{"formula": "the reaction CH3CH2CH* → CH3CH2C* + H* on Mo(321)", "xc": "harmonic transition-state theory on r2SCAN+rVV10//rev-vdW-DF2", "remark": "the same calculation in rev-vdW-DF2 missed its lab check on barriers", "log10 k_f(200 °C) in s⁻¹": 10.5, "log10 k_f(300 °C) in s⁻¹": 10.9, "log10 k_f(400 °C) in s⁻¹": 11.2, "base-10 logarithm of the per-site reverse rate constant in s⁻¹ at 300 °C and unit coverages": 2.9}
{"formula": "Ce-doped polar orthorhombic Hf0.25Zr0.75O2 (Pca2₁) with Ce on 6.25% of cation sites", "case": "zero stress, single Zr23Hf7Ce2O64 SQS cell, homogeneous polarization switching with polar and spacer layers interchanged", "xc": "r2SCAN+rVV10", "anion switching displacement relative to the cations (mean) [Å]": 0.560, "path-averaged effective charge of an anion [e]": -1.96}
{"formula": "isolated neutral Ge–Br atom pair", "case": "pair energy minus the sum of the isolated-atom energies, lowest state found", "xc": "scalar-relativistic ωB97M-V", "remark": "not checked against measurements", "interatomic potential at 0.25 Å [eV]": 11325.4, "interatomic potential at 0.3 Å [eV]": 7341.8, "interatomic potential at 0.35 Å [eV]": 4885.2, "interatomic potential at 0.4 Å [eV]": 3412.7, "interatomic potential at 0.45 Å [eV]": 2442.1, "interatomic potential at 0.5 Å [eV]": 1778.1}
{"formula": "monoclinic HfO2(010) between TiN(001) electrodes", "case": "O atom (bonded to 3 Hf at 1.99 to 2.15 Å; 2.6 Å from the defect's centre; 4.1 Å into the monoclinic HfO2(010) from the electrode's outer plane) at interstitial N (2.1 Å into the monoclinic HfO2(010) from the electrode's outer plane) in a stack", "xc": "r2SCAN ΔSCF", "remark": "atoms' shifts narrowly missed their lab check; one small model of the interface; the stack has a lower, rebuilt form; includes a wider rearrangement of the stack; atoms move off their sites", "O 1s core-level shift (CLS) referenced to the same atom in the defect-free cell [eV]": -0.99}